Computed values

[r2SCAN+rVV10] K2PuSnTe4 (P2/m): electronic density of states at the Fermi level N(E_F) = 0.60 per eV per atom
[r2SCAN meta-GGA] CaCuN (P4/mmm): electronic density of states at the Fermi level N(E_F) = 0.15 per eV per atom